First-principles data

Sr5Cr2N7 (space group P-1) / r²SCAN / energy offset between the first and second valence bands 0.75 eV
Ti2OF5 (space group P3221) / r2SCAN+U / in-plane electron effective mass m*ab 2.4 mₑ / conduction-band effective mass along c 3.3 mₑ
RaCo2N2 (space group I4/mcm) / HSE06 / computed direct band gap 1.40 eV
Pb2YbSbO6 (space group C2/m) / r²SCAN / density-of-states mass of conduction electrons 11 mₑ / effective density of states in the conduction band at 300 K 8.8e+20 per cm³ / separation between the lowest conduction band and the next one of the same spin 1.94 eV / separation between Ec↑ and Ec↓ 1.98 eV / valence-band hole effective mass 3.4 mₑ / density of states effective mass of holes 7.4 mₑ
Y2ScAs2 (space group P4/mbm) / r²SCAN / average net Bader charge per Y atom 1.56 e / average net Bader charge per Sc atom 0.82 e / average net Bader charge per As atom -1.97 e
Y2AuGa7 (space group P4mm) / r²SCAN / mass per unit volume 7.48 g/cm^3
ScZr9Al2 (space group P4/mmm) / r²SCAN / absolute value of eQV_zz/h at the aluminum nucleus 0.740 MHz / max. NQR freq. (Al) 0.222 MHz
LiAc2TaS6 (space group R-3) / r²SCAN / mh* (ab plane) 0.87 mₑ / hole effective mass along [001] 0.27 mₑ
Cs2NpI2Br4 (space group I4/mmm) / r2SCAN+U / mean energy of the filled iodine 5p states measured from the valence band edge -0.84 eV / bromine 4p occupation number per atom 5.4 / mean energy of the filled bromine 4p states measured from the valence band edge -1.53 eV
La2Pd4GeSb3 (space group P-4m2) / r²SCAN / enthalpy of formation -0.95 eV per atom
HfNiRhPt (space group Pmmm) / r²SCAN / shortest Hf–Rh distance 2.70 Å / shortest Ni–Pt distance 2.70 Å
Rb2Ag2NpS4 (space group C2/m) / r2SCAN+rVV10 / rubidium 4p occupation number per atom 6.0 / mean energy of the filled rubidium 4p states measured from the valence band edge -10.95 eV / silver 4d occupation number per atom 9.8 / mean energy of the filled silver 4d states measured from the valence band edge -3.76 eV / neptunium 6d occupation number per atom 2.3 / neptunium 5f occupation number per atom 4.0